Calculated properties

Ga₂BeTe₄ (space group I4̄), +2% biaxial strain in the (001) plane by DFT-PBEsol → volume 28 Å³/atom